Calculated properties

gas-phase reaction SF6 → SF5 + F
functional: r²SCAN-D4//PBE0-D3(BJ)
remark: not checked against measurements
bond-breaking enthalpy at 298 K: 407.2 kJ mol⁻¹

amorphous indium-gallium oxide (1:1 In:Ga), Ga atom (bonded to 4 O at 1.82 to 1.90 Å) (the lower in coupling of 2 such), undefected host, quenched structure no. 4
functional: LAK on r²SCAN geometries
remark: such values missed their lab check; a learned potential made the glass
⁷¹Ga quadrupolar coupling constant C_Q: -17.6 MHz

hexagonal La2O3 (P-3m1), interstitial Ag
functional: DD-RSH-CAM
remark: a lower state may be missing; a charge may not be stable; this method missed its lab check on levels
emission bandwidth at 300 K for electron capture by a center of charge +2: 0.69 eV

amorphous In-Zn oxide (In:Zn = 1:3), Zn atom (bonded to 4 O; 2.14 Å from the defect) at interstitial H (charge +1; as a hydroxyl; nearest metals Zn at 2.1 Å, Zn at 2.4 Å, In at 2.6 Å, In at 2.7 Å and Zn at 2.7 Å)
functional: LAK on r²SCAN geometries
remark: such values missed their lab check; a learned potential made the glass; includes a lasting rearrangement of the glass
⁶⁷Zn NMR quadrupolar coupling parameter C_Q: -27.4 MHz

gaseous [Be(OiPr)2]2
functional: PBE0-D3(BJ)
minimum Be-O distance from the central atom to a ligand: 1.453 Å
longest Be–O coordination distance at the Be center: 1.579 Å
intrinsic atomic orbital charge on the central Be: 1.62 e
q_Bader(Be), central atom: 1.73 e
M–M distance, where M is the central atom: 2.199 Å

amorphous SiO2 with 4.1 OH per nm², reaction Ru(PhEt)(Et-chd) → Ru(PhEt)* + Et-chd (Ru(PhEt)(Et-chd) = (1-ethyl-1,4-cyclohexadiene)(ethylbenzene)ruthenium) at a full inhibitor layer of trimethoxy(propyl)silane (bound by Si(nPr)(OMe)3 + H* → SiC5H13O2* + CH4O; 2.8 per nm²), 1.45 nm² cell, gas at 10 Pa
functional: transition-state theory on rev-vdW-DF2//r²SCAN+rVV10
remark: not checked against measurements; crowded by its periodic images; from a constrained structure, not a true saddle; one patch of a glass that a learned potential made; the final products' energy is unknown; the slab has a lower form; with estimated vibrations
log10 of the net rate per site in s⁻¹ at 150 °C, ignoring competing reactions: -69.8
log10 of the net rate per site in s⁻¹ at 250 °C, ignoring competing reactions: -56.9
log10 of the net rate per site in s⁻¹ at 350 °C, ignoring competing reactions: -48.1

aluminum nitride (AlN) (P6₃mc), periodically ordered alloy containing 1 Ga_Al per 8 Al lattice sites, wurtzite phase, neutral Al₇GaN₈ cell with P3m1 symmetry, under uniaxial tensile stress in the [0001] direction
functional: DFT-r2SCAN
stored elastic energy at 1% elongation: 1.2 meV per atom
stored elastic energy at 2.5% elongation: 7.3 meV per atom
stored elastic energy at 5% elongation: 29.5 meV per atom
stored elastic energy at 7.5% elongation: 65.8 meV per atom
stored elastic energy at 10% elongation: 114.7 meV per atom
stored elastic energy at 12.5% elongation: 173.5 meV per atom

near-interface Si dangling bond with three Si back-bonds at HfSiO₄/Si(001), 0.5 Å into the Si from interface 2, the lower (001) face of Si against HfSiO4, total charge 0, reaction: Si• + H2 → Si-H + H
functional: LC-ωPBE
remark: one path at one site in one model; the released atom ends up bonded, not free; an end point may not be fully relaxed; the same calculation in HSE06 missed its lab check
initial-state energy relative to the isolated neutral dangling bond and gas-phase H₂: 0.14 eV
ΔE_rxn (separated reactants → separated products): 0.95 eV

antipolar Pbca ZrO₂ co-doped with 6.25% Y and 6.25% Ga on the cation sublattice and charge-compensated by 3.12% vacancies on the O sublattice, fully relaxed, single Zr₂₈Y₂Ga₂O₆₂ SQS
functional: r²SCAN+rVV10
unit-cell volume per cation site: 33.70 Å3

tetragonal (P4mm) PbTiO₃(001) sandwiched between short-circuited Pt(001) electrodes, 9 cation planes thick, ending in PbO, fcc Pt strained to fit the film, abrupt single-domain model
functional: r²SCAN+rVV10
remark: not checked against measurements; the film is so thin that its interfaces distort its middle
bulk-normalized out-of-plane polarization at the film's midplane: 93 %

α-quartz GeO2 (P3121), P on Ge's site
functional: DFT-r2SCAN
Bader charge of the P atom in charge state +1: 3.93 e

Ba:HfO₂ in the antipolar Pbca phase, 3.12 cation% Ba, with compensating V_O on 1.56% of O sites, film constrained in plane to the (111) net of the polar phase, biaxially strained by +3%, own lowest-energy orientation, alloy modeled by one Hf₃₁BaO₆₃ SQS
functional: r²SCAN+rVV10
mean q_B(Ba): 1.55 e
mean q_B(Hf): 2.73 e
mean q_B(O): -1.37 e

wurtzite GaN co-doped with Mg (8.33% of cation sites) and Ta (4.17% of cation sites), fully relaxed, single Ga₄₂Mg₄Ta₂N₄₈ SQS
functional: DFT-HSE06
remark: not checked against measurements
static dielectric constant in the c-plane, strain-clamped: 9.55
ε_33^S (static): 10.70

isolated neutral S–Ti diatomic system, lowest state found, referenced to the free atoms
functional: scalar-relativistic ωB97M-V
remark: not checked against measurements
pair interaction energy at an interatomic distance of 1.6 Å: 0.611 eV
pair interaction energy at an interatomic distance of 1.8 Å: -3.148 eV

the reaction Mo(NH)Cl3* → MoNCl3* + H* on Mo/N-terminated β-Mo2N(001)
functional: harmonic transition-state theory on optB88-vdW//rev-vdW-DF2
remark: the same calculation in rev-vdW-DF2 missed its lab check on barriers; the program warned about an electronic state
base-10 logarithm of the forward reaction rate constant in s⁻¹ at 200 °C: 3.0
base-10 logarithm of the forward reaction rate constant in s⁻¹ at 300 °C: 4.8
base-10 logarithm of the forward reaction rate constant in s⁻¹ at 400 °C: 6.0

the aqueous cleavage of the Si-O bond of Si(OSi(OH)3)F2-OSi(OH)3 (a cluster model of SiO2) by H3PO4, 3 further explicit waters, etchant at 1 mol/L, associative path
functional: r²SCAN-D4/SMD//B3LYP-D4
remark: this method missed its lab check; the change with temperature is unreliable
log10(k_Eyring/s⁻¹) per bond at 80 °C with 1 mol/L etchant: 5.7
log10(k_Eyring/s⁻¹) per bond at 160 °C with 1 mol/L etchant: 4.9

gas-phase ion-pair formation e⁻ + Hdmpd → CH3CCHC(CH2)CH3⁺ (rearranged) + CH3⁻ + e⁻, parent molecule: 2,4-dimethyl-1,3-pentadiene
functional: r²SCAN-D4//ωB97X-D3(BJ)
remark: not checked against measurements
thermodynamic threshold energy at 0 K: 9.85 eV

gas-phase reaction HfCp(NMe2)3 → HfCp(NMe2)2 + NMe2
functional: a collision-limit estimate on PBE0-D3(BJ)
remark: not checked against measurements
log10 of an upper bound on the high-pressure rate constant in s⁻¹ at 200 °C: -19.2
log10 of an upper bound on the high-pressure rate constant in s⁻¹ at 300 °C: -12.4
log10 of an upper bound on the high-pressure rate constant in s⁻¹ at 400 °C: -7.6

Pca21-phase ZrO₂ doped with 6.25% La and 3.12% Ge (cation-site basis) and containing 1.56% compensating O vacancies (O-site basis), at zero stress, one Zr₂₉La₂GeO₆₃ SQS realization, spatially uniform switching, roles of polar and spacer layers exchanged
functional: DFT-r2SCAN
remark: the same calculation in r2SCAN+rVV10 missed its lab check; includes an atom's hop to another site; real films switch at far lower fields
E_c (intrinsic, max. path slope, forward): 10.7 MV/cm
E_c (intrinsic, max. path slope, backward): 5.2 MV/cm

the reaction Rh(CH2CHCH2)(CO)2* → Rh(CH2CHCH)(CO)2* + H* on Al/Rh-terminated RhAl(110)
functional: optB88-vdW//rev-vdW-DF2
remark: this method puts whole depositions too far uphill
ΔE of reaction with adsorbates at infinite separation: 0.15 eV

amorphous 3:1:1 indium-gallium-zinc oxide, O atom (neighbours In at 2.12 Å (which has 6 O), In at 2.14 Å (6 O), In at 2.18 Å (5 O), In at 2.28 Å (4 O); 3.66 Å from the defect) at an O vacancy (charge 0; the missing O was bonded to 3 In; nearest metals In at 1.7 Å, In at 2.0 Å, In at 2.6 Å, Zn at 3.3 Å and In at 3.6 Å), 1 eV line broadening, absolute energy scale set by the measured peak of ZnO
functional: r²SCAN with a full core hole
remark: such values missed their lab check; a learned potential made the glass
O K-edge absorption onset at a cross section of 0.25 Mb: 531.57 eV
center of mass of the O K-edge XAS spectrum between 528 and 548 eV: 538.46 eV
position of the 1st of 3 absorption peaks at the O K edge: 533.1 eV
O K-edge XAS peak position (peak 2 of 3): 538.7 eV
oxygen K-edge NEXAFS peak position (3rd peak out of 3): 545.4 eV

amorphous In-Zn oxide (In:Zn = 5:1), O atom (bonded to 3 In; to 4 In without the defect; 2.77 Å from the defect) at interstitial H (charge -1; as a hydroxyl; nearest metals In at 2.4 Å, In at 2.6 Å, In at 2.6 Å, In at 2.9 Å and In at 3.0 Å)
functional: HSE06 on r²SCAN geometries
remark: such values missed their lab check; a learned potential made the glass; it may ionize in a larger cell; metals trap two of the electrons, and in HSE06 such forms are almost never as stable as charge +1; includes a lasting rearrangement of the glass; the sign means little, as η is near 1
NQCC C_Q for ¹⁷O: 4.64 MHz

SiI₂OC(CH₃)(CHC(CH₃)(O))* → acac* + SiI₂* on the Si-terminated PtSi(011) surface (b < a < c), acac: acetylacetonate
functional: harmonic transition-state theory on optB88-vdW//rev-vdW-DF2
remark: the same calculation in rev-vdW-DF2 missed its lab check on barriers; a much lower path may exist
base-10 logarithm of the forward reaction rate constant in s⁻¹ at 200 °C: -2.6
base-10 logarithm of the forward reaction rate constant in s⁻¹ at 300 °C: 0.3
base-10 logarithm of the forward reaction rate constant in s⁻¹ at 400 °C: 2.4
log10 of the reverse reaction rate per site in s⁻¹ at unit coverages and 300 °C: 4.7

gas-phase dissociative ionization e⁻ + TiMeF2 → TiF2 + CH3⁺ + 2 e⁻
functional: PBE0-D3(BJ)//ωB97X-D3(BJ)
remark: not checked against measurements
thermodynamic threshold energy at 0 K: 12.71 eV

the reaction SiFI* → SiI* + F* on Ni/Si-terminated NiSi(010) (axes b < a < c)
functional: harmonic transition-state theory on rev-vdW-DF2
remark: this method missed its lab check on barriers; a much lower path may exist
base-10 logarithm of the forward reaction rate constant in s⁻¹ at 200 °C: 0.3
base-10 logarithm of the forward reaction rate constant in s⁻¹ at 300 °C: 2.5
base-10 logarithm of the forward reaction rate constant in s⁻¹ at 400 °C: 4.0
log10 of the reverse reaction rate per site in s⁻¹ at unit coverages and 300 °C: 1.0

clean Ir(111), surface Ir atom (bonded to 9 Ir, and to Zr of the adsorbate; level with the adsorbate-free surface's top heavy atom) beside intact adsorbed ZrCl4, areal coverage of 0.98 per square nanometer
functional: r²SCAN+rVV10
d_min(Ir–Ir): 2.65 Å
length of the longest iridium–iridium bond: 2.84 Å
surface–adsorbate Ir–Zr bond length: 2.52 Å

bare (100) face of TiN, reaction Ru(dmbd)(CO)3 → Ru(dmbd)(CO)2* + CO* (Ru(dmbd)(CO)3 = tricarbonyl(2,3-dimethylbutadiene)ruthenium), lateral cell area 1.16 nm², under 10 Pa of gas
functional: transition-state theory on rev-vdW-DF2//r²SCAN+rVV10
remark: this method missed its lab check on sticking probabilities; with estimated vibrations
log10(k/s⁻¹) from the adsorbed state at 250 °C: 7.1

gas-phase reaction Ir(Me-amd)(cod) + NH3 → Ir(NH2)(cod) + HMe-amd, Me-amd: N,N'-dimethylacetamidinato, cod: 1,5-cyclooctadiene
functional: transition-state theory on CCSD(T)//PBE0-D3(BJ)
remark: not checked against measurements; the saddle lies below the separated products; a species has a lower, rearranged form; the reactants first form a complex; the barrier from the reactants' complex may be much higher
log10 of the pseudo-first-order rate constant in s⁻¹ at 100 Pa of co-reactant and 200 °C: -8.6
log10 of the pseudo-first-order rate constant in s⁻¹ at 100 Pa of co-reactant and 300 °C: -5.5
log10 of the pseudo-first-order rate constant in s⁻¹ at 100 Pa of co-reactant and 400 °C: -3.2

SiI₃N(CH₃)₂ on the Si-terminated (110) surface of Mo₅Si₃
functional: detailed balance with unit sticking on r²SCAN+rVV10//rev-vdW-DF2
remark: the same calculation in rev-vdW-DF2 missed its lab check on binding energies
log10(k_d/s⁻¹) for desorption at 200 °C: 7.8
log10(k_d/s⁻¹) for desorption at 300 °C: 9.5
log10(k_d/s⁻¹) for desorption at 400 °C: 10.7

D019 MoIr₃, single-crystalline, (101̄0) top surface, I ∥ [0001], specularity parameter p = 0 at all surfaces
functional: r²SCAN + a Boltzmann size-effect model
remark: not checked against measurements; its bulk resistivity comes from a calculation that missed its lab check
resistivity of a 5 nm wide square wire at 295 K: 25.4 micro-ohm cm
resistivity of a 10 nm wide square wire at 295 K: 20.1 micro-ohm cm
resistivity of a 20 nm wide square wire at 295 K: 17.3 micro-ohm cm

gaseous Mg(NH2)(OiPr), name: amido(isopropoxo)magnesium
functional: PBE0-D3(BJ)//ωB97X-D3(BJ)
remark: not checked against measurements
vertical ionization energy: 8.38 eV
adiabatic ionisation energy: 8.41 eV
adiabatic EA: 0.45 eV
vertical detachment energy (VDE) of the anion: 1.06 eV

δ-Ni₂Si(100) (axes b < a < c), Ni-terminated, with an atomic P adlayer, A = 1.05 nm²
functional: rev-vdW-DF2
remark: not checked against measurements; the surface itself rearranges
average formation energy per adsorbed species at 11.5 per square nanometre, relative to PH₃ and H₂ in the gas phase: -0.77 eV